Crystal  Space group  Case  Functional  Atomic volume [Å³ per atom]
Ga4Cu2S6IBr  P1  4.5 GPa  r2SCAN  20.5
K2Cu  P6/mmm  -  r2SCAN  35.9
FeCaSrGeO6  P4/nmm  -  r2SCAN  10.9
CBrN  R3m  -  MACE-MPA-0+D3(BJ) (machine-learned potential)  26.4